{"compound": "clean (110) surface of molybdenum", "system": "surface Mo atom (bonded to 10 Mo, and to C of the adsorbate; level with the adsorbate-free surface's top heavy atom; one of 3 alike) beside the adsorbed product of the step NMe2* → NMe* + CH3* (earlier: NMe2 is adsorbed alone), coverage = 0.89/nm2", "method": "r2SCAN+rVV10", "remark": "the product may have lower forms", "minimum Mo–Mo bond length [Å]": 2.61, "largest bond length d(Mo–Mo) [Å]": 3.16, "length of the Mo-C bond to the adsorbed species [Å]": 2.41}